Simulation summary

Compound & Space group & Method & Result & measured \\
\hline
tetragonal RbYNi₄As₄ & P4/nmm & r2SCAN meta-GGA & ρ_calc 6.26 g/cm3; energy above the lowest-energy combination of other phases 36 meV per atom; cohesive energy 4.12 eV atom⁻¹; DOS(EF) 0.48 per eV per atom & - \\
orthorhombic Cu₃I₂Cl & Pnnm & r²SCAN+rVV10 & ρ_calc 5.71 g/cm3; cohesive energy 3.06 eV atom⁻¹ & - \\
Cs4PbCl6 & R-3c & r²SCAN+rVV10 & ρ_calc 3.89 g/cm3; energy above the lowest-energy combination of other phases -1 meV per atom; cohesive energy 3.39 eV atom⁻¹ & - \\
tetragonal LaMgSnF & P4/nmm & r2SCAN meta-GGA & ρ_calc 5.56 g/cm3; cohesive energy 4.34 eV atom⁻¹ & - \\
Pt3Cu2Zn & P-3m1 & r2SCAN meta-GGA & ρ_calc 15.84 g/cm3; energy above the lowest-energy combination of other phases 13 meV per atom; cohesive energy 4.71 eV atom⁻¹; DOS(EF) 0.29 per eV per atom & - \\
cubic MgInF₃ & Pm3̄m & r²SCAN+rVV10 & ρ_calc 4.89 g/cm3; energy above the lowest-energy combination of other phases 93 meV per atom; cohesive energy 4.41 eV atom⁻¹ & - \\
monoclinic ordered BSe₀.₅S₀.₅ & P2/m & r²SCAN+rVV10 & ρ_calc 3.67 g/cm3; energy above the lowest-energy combination of other phases 19 meV per atom; cohesive energy 4.94 eV atom⁻¹ & - \\
monoclinic dipotassium molybdate & P2₁/c & r2SCAN meta-GGA & ρ_calc 3.08 g/cm3; energy above the lowest-energy combination of other phases 10 meV per atom; cohesive energy 4.94 eV atom⁻¹ & K2MoO4 (monoclinic, C2/m): density = 3.105 g/cm³ (X-ray powder diffraction) \\
CuAl2-type Ta₂Ni & - & r2SCAN meta-GGA & ρ_calc 15.06 g/cm3; energy above the lowest-energy combination of other phases -58 meV per atom; cohesive energy 7.11 eV atom⁻¹; DOS(EF) 0.85 per eV per atom & - \\
hexagonal AcBeGe & P6̄m2 & r2SCAN meta-GGA & ρ_calc 7.49 g/cm3; energy above the lowest-energy combination of other phases -37 meV per atom; cohesive energy 4.33 eV atom⁻¹; DOS(EF) 0.29 per eV per atom & - \\
Hf2GaN & P63/mmc & r2SCAN meta-GGA & ρ_calc 11.90 g/cm3; energy above the lowest-energy combination of other phases 46 meV per atom; cohesive energy 6.30 eV atom⁻¹; DOS(EF) 0.29 per eV per atom & - \\
hexagonal TmRh₃B₂ & P6/mmm & r2SCAN meta-GGA & ρ_calc 10.70 g/cm3; energy above the lowest-energy combination of other phases 2 meV per atom; DOS(EF) 0.36 per eV per atom & - \\